First-principles data

| formula | symmetry | case | theory | remark | quadrupole coupling eQVzz/h of ⁹¹Zr [MHz] |
|---|---|---|---|---|---|
| monoclinic ZrO2 | P21/c | interstitial Zr, charge +1, spin 1/2, about C1 symmetry, nucleus: Zr with 7 O at 2.06 to 2.33 Å and 1 Zr at 2.57 Å, 2.57 Å from the atom with the most spin | r2SCAN on HSE06 geometries | not checked against measurements | 44.1 |